DFT results

NaLa₂TaS₂O₄ (#1); GGA-PBEsol; ε(0): 21.2
ordered HgSe₀.₇₅Te₀.₂₅ (#8); GGA-PBEsol; average volume per atom: 30.2 Å3/atom
15R-SiC (R3m), +1.6% uniaxial strain along [11-20]; HSE06; wavenumber of the lowest-lying optical phonon at the Brillouin zone centre (negative if imaginary): 168.4 cm⁻¹
BeGa2SiN4 (I-42m), on the lattice of BeAl2SiN4; HSE06; calculated band-gap energy: 4.73 eV
In₂Al₄N₅As (#8); GGA-PBEsol; average volume per atom: 13.6 Å3/atom
SrZn₂AlGe (#107); r²SCAN; formation energy per atom: -0.38 eV/atom
Lu₂PdAl₆ (#164); GGA-PBEsol; average volume per atom: 18.0 Å3/atom
Sc₅InN₆ (#10); r²SCAN; average volume per atom: 11.6 Å3/atom
SrRuCdH₆ (#160); AM05; average volume per atom: 11.0 Å3/atom
CuInAl3GaO8 (R3m); r²SCAN; formation energy per atom: -2.45 eV/atom
Zr2SnSe3Te3 (P3m1); r²SCAN+rVV10; average volume per atom: 29.0 Å3/atom
SrGaAlTe₄ (#125); WC; average volume per atom: 31.6 Å3/atom
BaMgAu₂Ga (#119); GGA-PBEsol; wavenumber of the lowest-lying optical phonon at the Brillouin zone centre (negative if imaginary): 58.91 cm⁻¹; phonon-limited basal-plane resistivity at room temperature: 20.90 μΩ·cm; phonon-limited resistivity along the c axis at room temperature: 44.25 μΩ·cm; λe-ph: 0.470; electron mean free path (EMFP) at room temperature: 6.089 nm
KSbS2 (P-3m1); GGA-PBEsol (remark: without LO-TO splitting); highest-frequency Γ mode without LO–TO splitting: 254 cm⁻¹
NbPt₂S₃Se₃ (#156); r²SCAN+rVV10; electronic DOS in a window of about ±0.2 eV centered on the Fermi energy: 0.267 states/eV per atom
TaTi₃C₂ (#164); MACE-MPA-0 (machine-learned potential); elastic-constant Debye temperature TD: 409.5 K
In₂AlN₃ (#119), (001) plane strained biaxially by -0.75%; r²SCAN; unit-cell edge length a: 3.346 angstrom; c lattice constant: 14.59 angstrom; theoretical density: 6.072 g/cm³; mean NN distance: 2.035 angstrom; minimum distance from N to its nearest neighbors: 1.929 angstrom; longest N bond length in the first coordination shell: 2.151 angstrom
CeCoSi2 (Cmcm); GGA-PBEsol; average volume per atom: 16.3 Å3/atom
Sc3BiSeTe5 (Cm), -1% biaxial strain in the (100) plane; LDA; calculated band-gap energy: 0.64 eV
VRuFe₄ (#216); r²SCAN (remark: doubtful; without LO-TO splitting); highest-frequency Γ mode without LO–TO splitting: 453 cm⁻¹
CdSn₂As₂ (#166); LAK (remark: doubtful: it includes the strain energy of another functional's geometry); formation energy per atom: 0.03 eV/atom
ordered Mg₀.₃₇₅Cd₀.₁₂₅Zn₀.₅S (#156); PET-OMAD-S (machine-learned potential) (remark: without LO-TO splitting); highest-frequency Γ mode without LO–TO splitting: 411 cm⁻¹
TeO₂ (#5); GGA-PBEsol; formation energy per atom: -1.02 eV/atom [expt.: TeO2 (P41212): formation enthalpy = -77.1 kcal/mol, or -1.11 eV/atom (298 K)]
AgPdZn2 (P4/mmm); MS-B86bl; formation energy per atom: -0.30 eV/atom